| Formula | Symmetry | System | Functional | Remark | Result |
|---|---|---|---|---|---|
| O vacancy near the SiO2/Si0.5Ge0.5(001) interface, with Si0.5Ge0.5 strained to Si | - | 2-coordinated site (all Si) in amorphous SiO2, 0.7 Å away from interface 2 | r2SCAN meta-GGA | one site in one model; one charge is only metastable; the same calculation in HSE06 missed its lab check | transition level above valence band of Si0.5Ge0.5 (+2/+1) -0.62 eV; transition level above valence band of Si0.5Ge0.5 (+2/0) -1.44 eV; transition level above valence band of Si0.5Ge0.5 (+1/0) -2.26 eV |
| amorphous Al2O3 with 7.2 OH per nm² | - | MoOCl4 adsorbed, 1.11 nm² cell, gas at 10 Pa | transition-state theory on rev-vdW-DF2//r2SCAN+rVV10 | not checked against measurements; includes a surface proton's move; one patch of a glass that a learned potential made; the slab has a lower form | log10 of the equilibrium fractional coverage by the intact molecule, ignoring reactions (250 °C) -2.3 |
| amorphous multicomponent oxide with In, Ga and Zn cations in a mole ratio of 3:1:2 | - | In atom (bonded to 5 O; 2.98 Å from the defect) at interstitial H (charge +1; as a hydroxyl; nearest metals Zn at 2.4 Å, In at 2.5 Å, In at 2.7 Å, Ga at 3.0 Å and In at 3.0 Å) | r2SCAN meta-GGA | not checked against measurements; a learned potential made the glass; without the cell's charged background, about 0.2 eV higher per unit of positive charge; with the core hole its sign may differ | initial-state In 1s binding-energy shift (relative to its element's mean in the defect-free film) 0.45 eV; initial-state In 1s binding-energy shift (relative to the same atom without the defect) 0.09 eV |
| Si(100)-(2×1), with one NH2 and one H on each dimer, and every NH2 on the same side of the row | - | band of the symmetric N-H stretch of weakly hydrogen-bonded NH2 bonded to Si (one mode per cell) at the reacting site after the step N-H* + MoO2Cl2 → N-MoO2Cl* + HCl, 1.2 nm² cell | r2SCAN+rVV10 | the product may have lower forms; rough for a hydrogen-bonded group | anharmonic wavenumber (Morse estimate) 3346 cm-1 |
| t-ZrO2 (100) slab in vacuum (P42/nmc, 8 cation layers) | - | orientation given for a 3.6 × 3.6 × 5.2 Å bulk cell, each surface carrying 3 adsorbed NH3 per 37 Å² | LDA on r2SCAN+rVV10 geometries | not checked against measurements; rough, as the bare film leaves this phase | energy change from the bare film (per NH3 taken up, negative if favorable) -1.082 eV |
| (0001)-oriented β-Si3N4 with 6.0 NH2 and 6.0 NH surface species per nm² | - | band of the symmetric C-H stretch of CH3 bonded to N (one mode per cell) at the reacting site after the step N-H* + SiMe2(NMe2)2 → N-SiMe(NMe2)2* + CH4, cell area 1.5 nm² | rev-vdW-DF2 | such values missed their lab check in r2SCAN+rVV10; the product may have lower forms | harmonic wavenumber 2852 cm-1 |
| Ru2Al3 | I4/mmm, No. 139 | structure type Os2Al3, tensile axis ∥ [100], other σij = 0 | DFT (PBEsol) | - | true tensile stress (at 1% tensile strain) 2.57 GPa; true tensile stress (at 2.5% tensile strain) 6.13 GPa; true tensile stress (at 5% tensile strain) 11.5 GPa; true tensile stress (at 7.5% tensile strain) 16.1 GPa; true tensile stress (at 10% tensile strain) 19.6 GPa; true tensile stress (at 11.2% tensile strain) 20.6 GPa |
| single gas-phase pair of neutral Y and In atoms | - | yttrium projectile, indium target at rest, energies in the laboratory system, classical scattering by the repulsive branch of the lowest state identified | scalar-relativistic r2SCAN | not checked against measurements | nuclear stopping cross section (at 177 eV) 459 eV Å²; nuclear stopping cross section (at 532 eV) 851 eV Å²; nuclear stopping cross section (at 1774 eV) 1590 eV Å²; nuclear stopping cross section (at 5323 eV) 2530 eV Å² |
| H at an interstitial site in amorphous In-Ga-Zn oxide (In:Ga:Zn = 2:1:1 at. ratio) | - | 171-atom model no. 5 | HSE06 + transition-state theory with r2SCAN prefactors | a learned potential made the glass; the activation energy is too high, to judge by measurements | activation energy of the defect's diffusivity (charge +1, 100 to 400 °C) 1.57 eV; log10 of the diffusivity's Arrhenius prefactor in cm²/s (charge +1, 100 to 400 °C) -1.2 |
| Si0.5Ge0.5(100) (2×1) reconstruction with one H on each atom of the dimers | - | etch step (*Ge)2(*SiH)GeH + HF(g) → (*Ge)2GeHF + *SiH2 (HF breaking the Ge-Si dimer bond), 1.22 nm² surface cell | rev-vdW-DF2//r2SCAN+rVV10 | r2SCAN+rVV10 missed its lab check on barriers; one random arrangement of the alloy | activation barrier (from the adsorbed state) 1.34 eV; transition-state energy (relative to the separated reactants) 1.22 eV; reverse barrier 1.66 eV; overall barrier (largest rise from any state to a later one) 1.34 eV |
| model native oxide of Cu: Cu2O(100), bridging OH coverage 5.6 per nm² | - | reaction [C6H6N]* + MoCl5 → Cl* + [C6H6N]MoCl4 at a full inhibitor layer of aniline (bound by aniline + OH* → C6H6N* + H2O; 4.2 per nm²), 1.43 nm² supercell | rev-vdW-DF2//r2SCAN+rVV10 | not checked against measurements; a surface atom is drawn up, over an unknown barrier; in the adsorbed product the ligand only bridges to the surface; other bonds change too | reaction energy (from the separated reactants to the adsorbed products) 0.76 eV |
| the reaction NH2* → NH* + H* on Si-terminated NbSi2(10-12) | - | - | harmonic transition-state theory on r2SCAN+rVV10//rev-vdW-DF2 | the same calculation in rev-vdW-DF2 missed its lab check on barriers; the surface itself rearranges | log10 of the forward rate constant in s⁻¹ (200 °C) -0.7; log10 of the forward rate constant in s⁻¹ (300 °C) 1.7; log10 of the forward rate constant in s⁻¹ (400 °C) 3.4; log10 of the backward rate constant in s⁻¹ (300 °C, per site at unit coverages) -0.8 |
| Σ51 (117)[1-10] symmetric tilt grain boundary in CsCl-type NiAl | - | - | PBEsol + Landauer transport | the same calculation in r2SCAN missed its lab check on pure metals' clean boundaries | specific resistance 0.472 fΩ m²; mean electron reflection probability 31.9 %; Landauer conductance per area 0.6763 ×10¹⁵ S/m² |
| Pt | Fm-3m | free-standing 1.48 nm diameter [100] nanowire, 45 atoms per repeat, 300 K, current along the wire | r2SCAN on rescaled PBEsol geometries | not checked against measurements; the k-mesh may miscount a channel | ballistic conductance 21.0 G₀; ballistic conductance per cross-sectional area 0.930 ×10¹⁵ S/m²; ratio to the bulk's ballistic conductance per area 0.450; ratio to the bulk's conductivity (at the same constant relaxation time) 0.205 |
| a 4-atom Mo cluster on monolayer h-BN | - | lowest form found, unreacted with the surface | r2SCAN+rVV10 | this method missed its lab check | binding energy per atom against isolated adatoms (positive if bound) 2.07 eV; energy to detach one atom as an isolated adatom 3.23 eV; energy per atom relative to the bulk metal 3.67 eV; binding energy per atom against free atoms (positive if bound) 2.31 eV; energy to split into adsorbed clusters of 2 and 2 atoms 3.08 eV |
| H added to a Zn vacancy near the interface of amorphous HfO2 on amorphous InGaZn4O7 | - | distance from interface 1 into the amorphous InGaZn4O7: 2.2 Å | r2SCAN meta-GGA | one site in one model; a metastable level in HSE06; the glass itself may hold the carrier; the passivant doesn't stay bonded at the defect; the defect moves or rebonds away from this site; includes a wider rearrangement of the stack; the same calculation in HSE06 missed its lab check | transition level above valence band of amorphous InGaZn4O7 (+2/+1) 0.50 eV |
| aqueous [Si(C6H6O7)(OH)3]⁻ ion | - | trigonal bipyramidal, singlet, ligand bound by 1 alcohol O and 1 carboxyl O, protonated at carboxyl O ×2; ligand, in any protonation state: citrate | ωB97M-V/SMD//B3LYP-D4 with 12 explicit outer waters | - | total intrinsic atomic orbital charge on the outer waters -0.11 e |
| natively oxidised tungsten (modelled by amorphous WO3 with 4.1 OH per square nanometre) against amorphous SiO2 with 4.1 OH per square nanometre | - | initial uptake of bis(cyclopentadienyl)dimethylhafnium with no inhibitor, precursor pressure of 10 Pa | transition-state theory on rev-vdW-DF2//r2SCAN+rVV10 (no better than guessing on published processes) | this method missed its lab check on sticking probabilities; first steps on ideal surfaces, not a film's selectivity; one patch of a glass that a learned potential made; the slab has a lower form; this approach missed its lab check on selectivity | log10 of the uptake rate on oxidised W over that on SiO2 (150 °C) 0.0; log10 of the uptake rate on oxidised W over that on SiO2 (250 °C) -0.1; log10 of the uptake rate on oxidised W over that on SiO2 (350 °C) -0.2 |
| SiO2 on (111) silicon | - | Si atom (bonded to 1 H at 1.52 Å, 1 O at 1.69 Å and 3 Si at 2.36 to 2.49 Å; bonded to the added H; 0.4 Å into the Si from the interface) at interstitial H (charge -1; 0.6 Å into the amorphous SiO2 from the interface) in a stack | r2SCAN ΔSCF on HSE06 geometries | atoms' shifts narrowly missed their lab check; one small model of the interface; a lower structure may be missing; the frozen core made Si's shifts 12% too large in test molecules | core-level Si 2p binding-energy shift (relative to the mean line inside the Si without the defect) 0.09 eV |
| acetic acid adsorbed on Ir(111), with a quarter layer of O in fcc hollows (2×2) | - | adsorbed without dissociation, 0.98/nm² | r2SCAN+rVV10 | not checked against measurements; at best metastable, as a reacted form is lower in r2SCAN+rVV10 | adsorption energy (negative if bound) -1.22 eV |
| the reaction H2* + Cl* → HCl* + H* on Si-terminated TiSi(210) (axes b < c < a) | - | - | rev-vdW-DF2 | not checked against measurements | reaction energy (each species adsorbed separately) 1.13 eV |
| ruthenium interstitial in amorphous Ru80P20 | - | largest-void insertion with ionic relaxation, mean of the per-site values | r2SCAN meta-GGA | this method missed its lab check; a learned potential made the glass; single hops understate the barrier to diffusion | barrier of the easiest single hop 1.35 eV |
| Nb-substituted SnO2 (P42/mnm, 3.12% of the Sn sublattice, dopant concentration 8.6×10²⁰ cm⁻³) | - | periodic charge-neutral doping, pristine r2SCAN lattice constants, SOC not included | LAK on r2SCAN geometries | not checked against measurements; dopant states pin the Fermi level, so the carrier count is an estimate | mean energy of the minority-spin Nb d level in the conduction band (above the valence band edge) 4.76 eV; bottom of the minority-spin Nb d level in the conduction band (above the valence band edge) 4.50 eV; top of the minority-spin Nb d level in the conduction band (above the valence band edge) 5.10 eV; filling of the minority-spin Nb d level in the conduction band 0.0 %; share on Nb of the minority-spin Nb d level in the conduction band 60 % |
| the transition state of the gas-phase ligand exchange MoOCl3 + Si2H6 → MoH(O)Cl2 + SiH3SiH2Cl | - | doublet path | ωB97X-D3(BJ) | - | Si-Cl distance (forming bond) 2.36 Å; Si-Cl Mayer bond order (forming bond) 0.60 |
| TaAs | I41md | - | PBEsol + non-self-consistent spin-orbit coupling on rescaled r2SCAN geometries | not checked against measurements | bulk ballistic conductance per area at 300 K (along [11-1]) 0.0232 ×10¹⁵ S/m² |
| monoclinic HfO2 | P21/c | Sn on Hf's site next to a vacancy of O, charge -1, spin 1/2, on the O site with 3 Hf at a mean 2.08 Å, about C1 symmetry, nucleus: O with 3 Hf at 2.09 to 2.14 Å and 1 Sn at 2.44 Å, 2.44 Å from the atom with the most spin | HSE06 hybrid DFT | - | net p spin on the atom (in its PAW sphere) 0.032 electrons |
| amorphous SiBCN with 8% H (modelled as Si28B24N54C8H10) | - | one CO molecule, at one cell's lowest site, centred 3.14 Å from the nearest atom of the undisturbed glass, closest contact O to H 2.79 Å | rev-vdW-DF2 on r2SCAN+rVV10 geometries | not checked against measurements; the glass is a bond-switching model; for the intact gas, which may also react with the glass | solution energy (from the free gas, negative if bound) -0.40 eV |
| 3C-carborundum | F-43m, No. 216 | B substituting for Si, defect charge -1, concentration 1e20 cm⁻³, carrier-phonon scattering not included | HSE06 (partly with r2SCAN force constants) + T-matrix and Boltzmann transport | the same calculation in r2SCAN missed its lab check on dopants that give free carriers; the defect's scattering is probably a little low | lattice thermal conductivity at 300 K (with only the defect's force-constant change) 476 W/(m K) |
| AlN(0001) with NH3 adsorbed on a quarter of the first-layer Al atoms and NH2 on all the others | - | F atom (bonded to Al of the surface; accepting 2 H bonds from N) of reacted HF (split into F (on Al) and H (on N)), surface concentration Γ = 1.00 nm⁻² | PBEsol ΔSCF on r2SCAN+rVV10 geometries | its lab check passed, but had no case like this; the slab has an unscreened polarization field; the slab's own field lowers the top's lines by roughly 0.55 eV against the substrate's; other products may be lower | core-level F 1s binding energy (from the vacuum level of the adsorbate-free surface, calibrated to one measured line) 688.91 eV |
| α-cristobalite SiO2(101) with 2.4 OSiMe3 and 2.4 OH per nm² | - | O atom (in CO2; bonded to C, and to Si of the surface; accepting an H bond from O) of reacted CO2 (turned into C2H3O2 (with CH3 from the slab, on Si)), coverage 0.61 per nm² | r2SCAN ΔSCF on r2SCAN+rVV10 geometries | not checked against measurements; one of several forms of this termination; other products may be lower | core-level O 1s binding-energy shift (relative to O bonded to C in gaseous CO2) -3.41 eV; initial-state part of the O 1s shift (relative to O bonded to C in gaseous CO2) -1.24 eV; final-state (screening) part of the O 1s shift (relative to O bonded to C in gaseous CO2) -2.17 eV |
| the Σ11 (113)[1-10] symmetric tilt grain boundary in rock-salt MgO | - | - | HSE06 hybrid DFT | from thin grains and few k-points, so it can be tenths of an eV off; the two grains' band edges are offset, which narrows the gap | calculated band gap 3.90 eV; highest occupied level relative to the bulk valence band maximum -0.05 eV; lowest empty level relative to the bulk conduction band minimum -0.70 eV |
| (20-23)[1-210] symmetric tilt grain boundary of hcp Hf | - | - | r2SCAN + Landauer transport | this method missed its lab check | specific resistance 2.12 fΩ m²; mean electron reflection probability 53.4 %; Landauer conductance per area 0.2515 ×10¹⁵ S/m² |